First-principles data

* hydroxylated m-ZrO2(-111), bridging OH coverage 4.5 nm⁻², reaction O-H* + Mo(NtBu)2(NMe2)2 → O-Mo(NtBu)2(NMe2)* + HNMe2 (Mo(NtBu)2(NMe2)2 = bis(tert-butylimido)bis(dimethylamido)molybdenum), 1.33 nm² cell: HSE06-D3(BJ)//r2SCAN+rVV10 (remark: not checked against measurements) reaction energy to the adsorbed products, relative to the separated reactants -1.64 eV, reaction energy from the separated reactants to the separated products -1.56 eV, energy cost of desorbing the volatile by-product 0.08 eV
* wurtzite GaN co-doped with Zn (8.33% of cation sites) and Hf (8.33% of cation sites), stress-free, one quasi-random Ga40Zn4Hf4N48 cell, lowest unconstrained path found for polarization reversal in 48 formula units: DFT (LDA) (remark: not checked against measurements) switching barrier Eb 102.7 meV per formula unit
* amorphous Ga-Zn oxide (Ga:Zn = 1:2), Zn atom (neighbours O at 1.85, 1.94, 1.96 and 2.06 Å; nearest metal Zn at 2.75 Å; 4.87 Å from the defect) at an O vacancy holding one H (charge 0; as H on metal; the missing O was bonded to 2 Ga and 1 Zn; nearest metals Zn at 1.6 Å, Ga at 1.8 Å, Zn at 3.0 Å, Ga at 3.0 Å and Zn at 3.4 Å): LAK on r2SCAN geometries (remark: not checked against measurements; a learned potential made the glass; the isotropic part lacks core polarization; this form is never the stable one in HSE06) isotropic ⁶⁷Zn hyperfine coupling constant -6.6 MHz, ⁶⁷Zn hyperfine principal value (smallest in magnitude) -6.0 MHz, intermediate-magnitude ⁶⁷Zn A-tensor principal component -6.6 MHz, ⁶⁷Zn hyperfine coupling Azz (largest-magnitude principal value) -7.2 MHz
* gaseous SiH2I2, name: diiodosilane: ωB97M-V//ωB97X-D3(BJ) I 5p component of the MO emptied upon vertical ionization 99 %, √⟨r²⟩ of the orbital emptied upon vertical ionization 2.5 Å
* a 2-atom Al cluster on bare GaAs(110), lowest form found, unreacted with the surface: rev-vdW-DF2 (remark: the same calculation in r2SCAN+rVV10 missed its lab check; the flat form isn't level) cluster binding energy per atom vs. separated adatoms on the surface (positive = bound) 0.28 eV, dissociation energy for loss of one atom as an isolated adatom 0.55 eV, formation energy per atom with respect to bulk metal 0.91 eV, energy released per atom on forming the adsorbed cluster from free gas-phase atoms (positive if exothermic) 2.44 eV
* amorphous InGaZnO4 of low density (5.53 g/cm³), In atom (bonded to 5 O; 2.84 Å from the defect) at interstitial H (charge +1; as a hydroxyl; nearest metals Ga at 2.3 Å, In at 2.8 Å, In at 2.9 Å, In at 3.2 Å and In at 3.3 Å): DFT (r2SCAN) (remark: such values missed their lab check, which had only other elements; a learned potential made the glass; the sign means little, as η is near 1) ¹¹⁵In C_Q 112 MHz, asymmetry parameter of the nuclear quadrupole interaction 0.91
* adsorbate-free Ir (111) facet, Ti atom (bonded to 4 N, and to Ir of the surface) of intact adsorbed Ti(NMe2)4, coverage 0.98 per nm²: RPBE ΔSCF on r2SCAN+rVV10 geometries (remark: not checked against measurements; less sure for a transition metal in a compound) core-level Ti 2p3/2 binding-energy shift (relative to Ti bonded to 4 N in gaseous Ti(NMe2)4, after adding the adsorbate-free surface's work function) 0.07 eV
* CH3N(CH3)CH2C(CH3)O* on Ni/Si-terminated NiSi(111): detailed balance with unit sticking on optB88-vdW//rev-vdW-DF2 (remark: the same calculation in rev-vdW-DF2 missed its lab check on binding energies) log10 k_des (s⁻¹) at 200 °C -7.8, log10 k_des (s⁻¹) at 300 °C -2.8, log10 k_des (s⁻¹) at 400 °C 0.7